Calculations on Cu2Cd3P10 (R3m) with r2SCAN+rVV10 yield a modulus of rigidity (G) of 47 GPa and a Young's modulus of 118 GPa.

Calculations on ScPt2In2 (P-3m1) with PBEsol yield a modulus of rigidity (G) of 50 GPa and a Young's modulus of 133 GPa.

With PBEsol, we obtain for Hf2TiN (Immm) a modulus of rigidity (G) of 85 GPa and a Young's modulus of 218 GPa.

Calculations on joséite-B (Bi4Te2S) with r2SCAN+D4 yield a modulus of rigidity (G) of 18 GPa and a Young's modulus of 45 GPa.

With r2SCAN, we obtain for Ta3S4 (P-3m1) a modulus of rigidity (G) of 31 GPa and a Young's modulus of 79 GPa.

With r2SCAN, we obtain for Tl2Nb3Se6 (R32) a modulus of rigidity (G) of 30 GPa and a Young's modulus of 76 GPa.

With r2SCAN, we obtain for Zr5Mo (C2/m) a modulus of rigidity (G) of 41 GPa and a Young's modulus of 108 GPa.

Calculations on Sc5GeAs2 (Pnma) with r2SCAN+rVV10 yield a modulus of rigidity (G) of 55 GPa and a Young's modulus of 137 GPa.

With r2SCAN+rVV10, we obtain for La2InTe (Cmcm) a modulus of rigidity (G) of 28 GPa and a Young's modulus of 73 GPa.

With r2SCAN, we obtain for NaBaIrH6 (F-43m) a modulus of rigidity (G) of 16 GPa and a Young's modulus of 41 GPa.

Calculations on YHfN2 (R-3m) with LDA yield a modulus of rigidity (G) of 173 GPa and a Young's modulus of 418 GPa.

Calculations on Hf2ZrSi2 (P4/mbm) with r2SCAN yield a modulus of rigidity (G) of 99 GPa and a Young's modulus of 242 GPa.